Computed values

At the r²SCAN+rVV10 level, atomic N adsorbed on bare amorphous InGaZnO$_4$ (at an adsorbate coverage of 0.86 per square nanometre) (remark: one small patch, and a learned potential made the glass; a bond of the surface opens) shows a shortest bond from adsorbate N to surface In of 2.10 Å, a shortest bond from adsorbate N to surface Zn of 2.07 Å and a shortest bond from adsorbate N to surface O of 1.35 Å. At the r²SCAN+rVV10 level, pyridine adsorbed on fluorinated bixbyite In2O3(111), with 3.4 bridging F per nm² (coverage 0.56 per nm², intact) shows a shortest bond from adsorbate N to surface In of 2.42 Å.